Simulation summary

Within r2SCAN+rVV10, a monoclinic SrNb2O6(010)/cubic Cu3VSe4(110) stack is found to have a work of separation W_sep of 0.64 J m⁻², a closest atomic contact across the interface of 1.91 Å and an interface dipole barrier of -0.62 eV.
Pm-3m SmRh(110) on F-43m BeS(110) was studied in r2SCAN+rVV10, where its closest atomic contact across the interface equals 2.46 Å and its interface dipole barrier equals -0.60 eV.
Within r2SCAN+rVV10, a cubic LuRh2(100)/orthorhombic ZnGeN2(010) stack is found to have a closest atomic contact across the interface of 1.96 Å and an interface dipole barrier of -1.11 eV.
a cubic V(110)/SiO2(110) [I-42d] stack was studied in r2SCAN+rVV10, where its closest atomic contact across the interface equals 1.98 Å.
the a-Al0.8Mg0.2O1.4/ML MoSe2 insulator-semiconductor interface was studied in dielectric-dependent PBE0 (remark: a learned potential made the glass; this method failed its lab check), where its calculated gate dielectric bandgap equals 6.983 eV.
hexagonal WS2(0001) grown on cubic InSb(111)A was studied in r2SCAN+rVV10 with HSE06 band edges, where its ΔE_v (film relative to the substrate) equals -0.96 eV and its ΔE_c (film relative to the substrate) equals 0.45 eV.
C2/c Pd5B2(11-1) on Pm-3m MgAu(100) was studied in r2SCAN+rVV10, where its work of separation W_sep equals 2.74 J m⁻², its closest atomic contact across the interface equals 2.43 Å and its contact potential difference V_CPD equals 1.42 eV.
Within r2SCAN+rVV10, a hexagonal NbGe2(10-10)/tetragonal AlInP2(100) [zincblende (110)] stack is found to have a closest atomic contact across the interface of 2.36 Å and an interface dipole barrier of -0.90 eV.
AlGaAs2(110) covered by C49-TiSi2 was studied in r2SCAN meta-GGA, where its interface energy per unit area equals 1.29 J m⁻².
Within r2SCAN+rVV10 with HSE06 band edges, Cmcm CaPtO3(011) on I-42d AgGaSe2(101) is found to have a ΔE_v (film relative to the substrate) of -1.41 eV and a ΔE_c (film relative to the substrate) of 0.31 eV.
a cubic RuAl(110) contact to tetragonal AgInTe2(110) was studied in r2SCAN+rVV10 with HSE06 band edges (remark: this method failed a lab check: a barrier's change between two metals on one substrate), where its barrier height Φ_Bn equals 0.31 eV and its barrier height Φ_Bp equals 0.48 eV.
Within r2SCAN with HSE06 band edges, the a-Ge3N4/Ge(100) insulator-semiconductor interface (remark: doubtful; this method missed its lab check) is found to have a hole tunneling barrier of 1.73 eV.
Within r2SCAN+rVV10, Ni(111) on Nb2O5(111) (B-type pentoxide structure) is found to have an interfacial distance of 1.58 Å.
SiO2(100) [I-42d] grown on monoclinic LiTa3O8(110) was studied in r2SCAN+rVV10 with HSE06 band edges, where its ΔE_v (film relative to the substrate) equals -0.34 eV and its ΔE_c (film relative to the substrate) equals 2.58 eV.
Within r2SCAN+rVV10, a hexagonal NiAs(10-10)/TiSi2(111) [Fddd] stack is found to have a work of separation W_sep of 1.87 J m⁻², a closest atomic contact across the interface of 2.22 Å and a contact potential difference V_CPD of 0.46 eV.
Within r2SCAN+rVV10, tetragonal CuInTe2(001) grown on cubic CdSe(100), fit 2 (remark: not checked against measurements) is found to have a ΔE_v (film relative to the substrate) of 1.33 eV and a ΔE_c (film relative to the substrate) of 0.70 eV.